Simulation summary

## bare W(110), reaction ethanedithiol → S* + C2H4* + S* + H* + H* (in which further bonds part too; ethanedithiol = 1,2-ethanedithiol), 1.13 nm² cell
rev-vdW-DF2//r2SCAN+rVV10 results
remark: r2SCAN+rVV10 missed its lab check on barriers; other bonds change too; the saddle covers only part of the step; the saddle may be that of another motion
activation barrier (from the adsorbed state): 0.28 eV
transition-state energy (relative to the separated reactants): -2.45 eV

## the gas-phase reaction Ir(acac)(cod) → Ir(cod) + acac, acac: acetylacetonato, cod: 1,5-cyclooctadiene
a collision-limit estimate on ωB97M(2)//PBE0-D3(BJ) results
remark: not checked against measurements
log10 of an upper bound on the high-pressure rate constant in s⁻¹ (200 °C): -35.0
log10 of an upper bound on the high-pressure rate constant in s⁻¹ (300 °C): -25.1
log10 of an upper bound on the high-pressure rate constant in s⁻¹ (400 °C): -18.1

## wurtzite Al0.83Sc0.17N with Y on 16.7% of the cation sites, stress-free, one quasi-random Al32Sc8Y8N48 cell, single domain
HSE06 hybrid DFT results
remark: not checked against measurements
elastic constant C11: 279 GPa
elastic constant C12: 143 GPa
elastic constant C13: 126 GPa
elastic constant C33: 221 GPa
elastic constant C44: 92 GPa

## gaseous Mn(O2CH), name: (formato)manganese
r2SCAN-D4//ωB97X-D3(BJ) results
remark: not checked against measurements
vertical ionization energy: 7.66 eV
adiabatic ionization energy: 7.43 eV
vertical electron affinity: 0.65 eV
adiabatic electron affinity: 0.65 eV
anion vertical detachment energy: 1.03 eV

## CF2/a-InGaZnO4, clean amorphous surface, coverage 0.86 per nm², reacted: split into CF (on Ga and O) and F (on Ga and Zn), 1 C-F bond opened
r2SCAN+rVV10 results
remark: not checked against measurements; one small patch, and a learned potential made the glass; other products may be lower
reactive adsorption energy from the gas (negative if exothermic): -3.87 eV

## amorphous InGaZnO_x (In/Ga/Zn molar ratio 1/1/2), Ga atom (bonded to 4 O; 3.91 Å from the defect) at interstitial H (charge +1; as a hydroxyl; nearest metals In at 2.5 Å, Zn at 2.5 Å, In at 2.7 Å, In at 2.7 Å and Zn at 2.7 Å)
LAK on r2SCAN geometries results
remark: such values missed their lab check; a learned potential made the glass
quadrupole coupling C_Q of ⁷¹Ga: 24.2 MHz

## amorphous InGaZnO_x (In/Ga/Zn molar ratio 1/3/2), O atom (neighbours Ga at 1.81 Å (which has 3 O), In at 2.07 Å (5 O), In at 2.17 Å (6 O); 2.75 Å from the defect) at an O vacancy (charge +1; the missing O was bonded to 2 Ga and 1 Zn; nearest metals Ga at 1.7 Å, Ga at 1.8 Å, Zn at 2.0 Å, Ga at 2.7 Å and Zn at 3.4 Å)
r2SCAN meta-GGA results
remark: not checked against measurements; a learned potential made the glass; this form is never the stable one in HSE06
isotropic ¹⁷O hyperfine coupling: -30.0 MHz
principal ¹⁷O hyperfine value (smallest in size): -21.0 MHz
principal ¹⁷O hyperfine value (middle in size): -21.8 MHz
principal ¹⁷O hyperfine value (largest in size): -47.4 MHz

## H-terminated Si(110) (one H per top Si atom) with 7.2 H per nm² replaced by Br, lateral cell area of 1.25 nm²
r2SCAN+rVV10 results
remark: a rebuilt layer, which a real surface needn't reach; this method missed its lab check on level shifts
highest occupied level of the slab's upper half (relative to vacuum): -5.67 eV
lowest unoccupied level of the slab's upper half (relative to vacuum): -4.57 eV

## bare Cu(111), SiH2I2 adsorbed on a full inhibitor layer of butanethiol (bound by BuSH → C4H9S* + ½ H2; 6.1 per nm²), less one molecule per cell,, 1.48 nm² cell
optB88-vdW//r2SCAN+rVV10 results
remark: not checked against measurements
molecular adsorption energy (negative if bound): -0.90 eV

## Si–O bond cleavage in Si(OSiH3)2(OH)-OSiH3 (SiO2 cluster model) by two HF molecules in aqueous solution, 3 additional explicit water molecules, 1 M preassociated etchant, associative pathway
LC-ωPBE-D3(BJ)/SMD//B3LYP-D4 results
remark: this method missed its lab check; in ωB97M-V/SMD it lies below a neighboring minimum, so is no barrier from that side
Gibbs energy of the second transition state relative to the separated reactants (H transfer, 25 °C): 50.8 kJ/mol
Gibbs energy of the third transition state relative to the separated reactants (Si-O breaks, 25 °C): 51.6 kJ/mol

## fluorinated α-Al2O3(0001), with 15.3 F per nm², reaction Al* + F* + CH3OH(g) → Al(OCH3)* + HF(g) at a top Al atom (originally bonded to 3 O and 3 F), 1.37 nm² cell
ωB97M-V//r2SCAN+rVV10 results
remark: not checked against measurements
reaction energy of the ligand's uptake: 0.08 eV

## amorphous HfO2 with a surface OH density of 6.7 nm⁻², surface Hf atom (bonded to 6 O, and to F of the adsorbate; 3.1 Å below the adsorbate-free surface's top heavy atom) beside intact adsorbed WF6, 0.84 nm⁻² coverage
HSE06 ΔSCF on r2SCAN+rVV10 geometries results
remark: its lab check passed, but had no case like this; one small patch, and a learned potential made the glass; partly dissociated, with a bond stretched by over 18%; a bond of the surface opens; less sure for a transition metal in a compound
core-level Hf 4f7/2 binding-energy shift (relative to the substrate's own line): 0.78 eV